Within HSE06 (VASP, on relaxed structures, arrangements: 3), Si migration along the O-Si⁴⁺-O path at the Si(110)/SiO2 interface (model B, around site 9, Si-O-Si angles 130° and 122°) is found to have a formation energy (reference: atom in c-Si) of 3.94 eV. Within HSE06, As hopping along Si⁰-Si¹⁺-O at a thick Si(001)/SiO2 interface, model G (entry 26: Si-Si 2.33 Å, Si-O-Si 137°) is found to have a formation energy (reference: atom in c-Si) of 2.77 eV, an energy after the jump minus energy before of -0.760 eV and a migration barrier of 0.72 eV. Within r2SCAN (VASP, on a learned potential's structure), P hopping along Si³⁺-O-Si³⁺ at a Si(110)/SiO2 interface, model A (across 29: Si-O-Si 150°) is found to have a formation energy (reference: atom in c-Si) of 3.81 eV.